Calculations on Ti2FeRhSb2 (space group R3m) with r2SCAN yield a formation enthalpy of -0.64 eV per atom.

With r2SCAN, we obtain for Na10O3Cl4 (space group #139) a formation enthalpy of -1.69 eV per atom.

Calculations on Sr3Mg2Zn2 (space group #57) with r2SCAN yield a formation enthalpy of -0.12 eV per atom.

With r2SCAN, we obtain for Ni4Rh5 (space group I4/mmm) a formation enthalpy of 0.04 eV per atom.

Calculations on CsMnUS3 (space group #63) with r²SCAN+rVV10 yield a formation enthalpy of -1.59 eV per atom.

With r²SCAN+rVV10, we obtain for CsLiBeCl4 (space group #11) a formation enthalpy of -2.05 eV per atom.

Calculations on CoPd12Pt3 (space group #123) with r2SCAN yield a formation enthalpy of -0.02 eV per atom.

Calculations on Ca3Al3P (space group #11) with r2SCAN yield a formation enthalpy of -0.63 eV per atom.

Calculations on VTe2 (space group #12) with r²SCAN+rVV10 yield a formation enthalpy of -0.46 eV per atom.

Calculations on V5Co8 (space group #166) with r2SCAN yield a formation enthalpy of 0.00 eV per atom.

Calculations on RbK4Pu3O12 (space group I4/m) with r²SCAN+U yield a formation enthalpy of -2.42 eV per atom.

With r2SCAN, we obtain for Ti5Rh6Au (space group #71) a formation enthalpy of -0.78 eV per atom.

Calculations on MgCuAl3 (space group Pnma) with r2SCAN yield a formation enthalpy of -0.11 eV per atom.

With r2SCAN, we obtain for NiPt3Ag2 (space group #164) a formation enthalpy of -0.08 eV per atom.

Calculations on KSc(SeO3)2 (space group #62) with r2SCAN yield a formation enthalpy of -1.91 eV per atom.

Calculations on Mn2MoO6 (space group #136) with r²SCAN+U yield a formation enthalpy of -1.95 eV per atom.

With r2SCAN, we obtain for ScIrF6 (space group #148) a formation enthalpy of -2.88 eV per atom.

With r2SCAN, we obtain for CrGaAl (space group #131) a formation enthalpy of -0.06 eV per atom.

Calculations on RbPaTe2Cl (space group #11) with r²SCAN+rVV10 yield a formation enthalpy of -1.52 eV per atom.

Calculations on Pt2Au7 (space group #189) with r2SCAN yield a formation enthalpy of 0.07 eV per atom.

With r²SCAN+U+rVV10, we obtain for Ca2PbVCl8 (space group P2/m) a formation enthalpy of -2.07 eV per atom.

With r2SCAN, we obtain for YIrIn5 (space group #123) a formation enthalpy of -0.48 eV per atom.

With r2SCAN, we obtain for La3Mg4Si4 (space group #71) a formation enthalpy of -0.53 eV per atom.

With r²SCAN+rVV10, we obtain for Rb2PaUS6 (space group #225) a formation enthalpy of -1.72 eV per atom.

With r2SCAN, we obtain for KYbSiS4 (space group P21) a formation enthalpy of -1.50 eV per atom.

Calculations on Cr2RhIr (space group #65) with r2SCAN yield a formation enthalpy of -0.20 eV per atom.

With r2SCAN, we obtain for La4ZnIn3 (space group P4/mmm) a formation enthalpy of -0.56 eV per atom.

With r2SCAN, we obtain for V2Rh2Pd (space group #127) a formation enthalpy of -0.30 eV per atom.

Calculations on Ba6P2I3Br (space group C2/m) with r²SCAN+rVV10 yield a formation enthalpy of -1.74 eV per atom.

Calculations on KCdCo2Cl8 (space group P-1) with r²SCAN+U+rVV10 yield a formation enthalpy of -1.17 eV per atom.

With r2SCAN, we obtain for La5CoIn2 (space group #55) a formation enthalpy of -0.36 eV per atom.

Calculations on MgAg6Zn8 (space group #148) with r2SCAN yield a formation enthalpy of 0.02 eV per atom.